DFT-r2SCAN run on Ba3Pd2Zn3 (Cmcm) finished: reflectance (450 nm) = 51 %, reflectance (550 nm) = 55 %, reflectance (633 nm) = 58 %, reflectance (650 nm) = 59 %
DFT-r2SCAN run on ZrSiS (zirconium silicon sulfide) (P4/nmm) finished: reflectance (450 nm) = 42 %, reflectance (550 nm) = 45 %, reflectance (633 nm) = 44 %, reflectance (650 nm) = 43 %